We ran PBEsol on HfMoB4 (P6/mmm) and found that its density of states within about 0.2 eV of the Fermi level is 0.363 states/eV per atom, its shear modulus (Hill average) is 216.1 GPa, its Young's modulus (Hill average) is 520.1 GPa, its elastic constant C11 is 604.2 GPa, its elastic constant C12 is 132.1 GPa and its elastic constant C13 is 169.3 GPa. We ran MS2 on YHfZr2N (P4/mmm) (lattice parameters set to ScHfZr2N values) and found that its density of states within about 0.2 eV of the Fermi level is 0.939 states/eV per atom. We ran OFR2 on ordered Sr0.5Ca1.5Zn (P4mm) and found that its density of states within about 0.2 eV of the Fermi level is 0.810 states/eV per atom. We ran LDA on AuAgIn3Sn (Pmm2) (under an applied pressure of 4.5 GPa) and found that its density of states within about 0.2 eV of the Fermi level is 0.357 states/eV per atom.